ordered ZnTe0.25Se0.75 (No. 25) / r2SCAN+rVV10 / bulk modulus B: 63 GPa
CeB4(221) surface (No. 127) / r2SCAN+rVV10 / surface energy: 2.2 J/m²
ordered AgAlTe0.5Se1.5 (No. 5) / r2SCAN / atomic volume: 26 Å^3/atom
SO2F2 (No. 92) / r2SCAN / r2SCAN high-frequency relative permittivity: 1.96